Simulation summary

triclinic O10 Sc1 U3 (space group P-1, triclinic); r2SCAN+U; O 2p electron count per atom (filled states): 4.5; occupied O 2p band center relative to the valence band maximum: -3.33 eV